DFT results

Sr2OTe [Cmcm], (110) slab, d_slab = 12.2 Å by HISS (remark: doubtful: it includes the strain energy of another functional's geometry) → E_surf 0.7 J/m²
SnAuCa4N2 [Amm2], (010) slab, d_slab = 8.7 Å by HSEsol (remark: doubtful: it includes the strain energy of another functional's geometry) → E_surf 1.2 J/m²